First-principles data

Compound  System  Method  Remark  Result
clean (100)-oriented TiN surface  surface Ti atom (bonded to 5 N, and to O of the adsorbate; 0.5 Å above the adsorbate-free surface's top heavy atom) beside reacted N2O (split into N2 (on Ti) and O (on Ti)), coverage 0.86 × 10¹⁴ cm⁻²  r²SCAN ΔSCF on r²SCAN+rVV10 geometries  its lab check passed, but had no case like this; its calibration, in a metal, may not carry over; other products may be lower  E_B(Ti 2p3/2) (E_F = 0, calibrated to one experimental line) 455.10 eV
orthorhombic Hf0.5Zr0.5O2 capacitor with TiN(111) electrodes and an excess of 5.6 oxygen atoms per nm²  Ti atom (bonded to 2 O at 1.92 to 2.60 Å and 3 N at 2.03 to 2.04 Å; in the electrode's outer plane that the polarization points away from) in a stack  r²SCAN ΔSCF  atoms' shifts narrowly missed their lab check; one small model of the interface; the oxide has a head-to-head domain wall  E_B(Ti 2p3/2) relative to E_F, calibrated to one measured peak 454.83 eV; Ti 2p core-level shift (CLS) with respect to the mean line inside the electrode -0.32 eV